{"formula": "L12-ordered Pt3Co", "xc": "r2SCAN", "near-Fermi-level density of states (DOS, window half-width ≈ 0.4 eV) [states/eV per atom]": 0.784, "spin polarization P close to the Fermi level [%]": -20.13, "largest single-site spin moment (m_max) [μB]": 2.221, "experimental value": "ordered moment 1.64 μB (L1_2 ordered, for Co, bulk, chemically ordered, polarized neutron scattering)"}